DFT results

crystal & space group & case & functional & remark & result \\
\hline
Ag & Fm$\bar{3}$m, no. 225 & atomic Cl_ads on the (111) face, unreconstructed stepped (332) surface with 13.2 Å wide terraces separated by close-packed, {111}-microfaceted B steps, one Cl every 8.6 Å along the step direction & GGA-PBEsol & not checked against measurements & binding energy to the step (from its best terrace site to its best step site, positive if it gathers at steps) 0.18 eV; change in the step energy per length (on moving the Cl from the terrace to the step) -21 meV/Å; log10 of the ratio of its best step site's occupancy to its best terrace site's (dilute Boltzmann estimate at 25 °C) 3.0; log10 of the ratio of its best step site's occupancy to its best terrace site's (dilute Boltzmann estimate at 200 °C) 1.9; log10 of the ratio of its best step site's occupancy to its best terrace site's (dilute Boltzmann estimate at 400 °C) 1.3 \\
Cu & Fm$\bar{3}$m, no. 225 & atomic O_ads on the (111) face, unreconstructed stepped (332) surface with 11.7 Å wide terraces separated by close-packed, {111}-microfaceted B steps, one O every 7.6 Å along the step direction & GGA-PBEsol & not checked against measurements & binding energy to the step (from its best terrace site to its best step site, positive if it gathers at steps) 0.29 eV; change in the step energy per length (on moving the O from the terrace to the step) -38 meV/Å; log10 of the ratio of its best step site's occupancy to its best terrace site's (dilute Boltzmann estimate at 25 °C) 4.9; log10 of the ratio of its best step site's occupancy to its best terrace site's (dilute Boltzmann estimate at 200 °C) 3.1; log10 of the ratio of its best step site's occupancy to its best terrace site's (dilute Boltzmann estimate at 400 °C) 2.2 \\
Ru & P6$_{3}$/mmc, no. 194 & foreign Al atom on the (0001) crystal face, (01$\bar{1}$9) vicinal, no reconstruction, terraces averaging 10.5 Å in width separated by alternating A- and B-type steps, for the close-packed A-step with a square microfacet, coverage of one Al per 8.1 Å of step & RPBE on rescaled PBEsol geometries & not checked against measurements & binding energy to the step (from its best terrace site to its best step site, positive if it gathers at steps) 0.07 eV; change in the step energy per length (on moving the Al from the terrace to the step) -9 meV/Å; log10 of the ratio of its best step site's occupancy to its best terrace site's (dilute Boltzmann estimate at 25 °C) 1.2; log10 of the ratio of its best step site's occupancy to its best terrace site's (dilute Boltzmann estimate at 200 °C) 0.8; log10 of the ratio of its best step site's occupancy to its best terrace site's (dilute Boltzmann estimate at 400 °C) 0.5 \\
Mo & Im$\bar{3}$m, no. 229 & foreign In atom on the (110) crystal face, In line density of one atom per 8.1 Å of ledge, unreconstructed vicinal (5 4 $\bar{1}$) face with ledges along [1$\bar{1}$1] and terraces 11.5 Å across & GGA-PBEsol & not checked against measurements & binding energy to the step (from its best terrace site to its best step site, positive if it gathers at steps) 0.13 eV; change in the step energy per length (on moving the In from the terrace to the step) -16 meV/Å; log10 of the ratio of its best step site's occupancy to its best terrace site's (dilute Boltzmann estimate at 25 °C) 2.1; log10 of the ratio of its best step site's occupancy to its best terrace site's (dilute Boltzmann estimate at 200 °C) 1.3; log10 of the ratio of its best step site's occupancy to its best terrace site's (dilute Boltzmann estimate at 400 °C) 0.9 \\